{"formula": "Pb2CdS3", "sg": "Imm2", "case": "P substituting for S (4-fold site), 1 in 15", "xc": "DFT-HSE06", "remark": "doubtful: it includes the strain energy of another functional's geometry", "substitution energy [eV]": 2.41}
{"formula": "TaPt9Cu2", "sg": "P4/mmm", "case": "Mo substituting for Ta, 1 in 4", "xc": "DFT-r2SCAN", "substitution energy [eV]": 2.04}
{"formula": "kesterite Cu2ZnSnSe4", "sg": "I-4", "case": "Sb substituting for Cu (site 1 of 2), 1 in 8", "xc": "DFT (LDA)", "remark": "doubtful: it includes the strain energy of another functional's geometry", "substitution energy [eV]": 1.91}
{"formula": "cubic rhenium(VI) oxide", "case": "H atom occupying an O lattice site, 1 out of 24", "xc": "MACE-MPA-0 (machine-learned potential)", "substitution energy [eV]": 2.99}
{"formula": "Mn-Co-Al compound Mn2CoAl", "sg": "No. 216", "case": "vanadium atom occupying a Mn lattice site (next to 4 Co and 4 Mn), 1 out of 16", "xc": "DFT-PBEsol", "remark": "doubtful", "substitution energy [eV]": -0.43}
{"formula": "strontium tantalum gallium oxide Sr3TaGa2O9", "sg": "No. 164", "case": "Ge atom occupying a Ga lattice site, 1 out of 4", "xc": "DFT-r2SCAN", "substitution energy [eV]": -1.45}
{"formula": "indium(II) sulfide (InS)", "case": "Ga atom occupying an In lattice site in a sheet, 1 out of 18", "xc": "DFT-r2SCAN", "substitution energy [eV]": -0.03}
{"formula": "RuN2", "sg": "Pnnm", "case": "Mo substituting for Ru, 1 in 8", "xc": "r²SCAN+SOC", "substitution energy [eV]": -0.57}